Computed values

[DFT (r2SCAN)] near-interfacial V_O defect containing 2 added H atoms, a-ZrO2 on a-Al2O3, at a depth of 0.1 Å in amorphous Al2O3 from interface 1 (remark: one site in one model; includes a wider rearrangement of the stack; a lower structure may be missing; the passivant doesn't stay bonded at the defect; not checked against measurements): energy of reaction for passivation, atoms referenced to H2 molecules, Fermi energy at midgap of a-ZrO2 (negative = exothermic) = -0.67 eV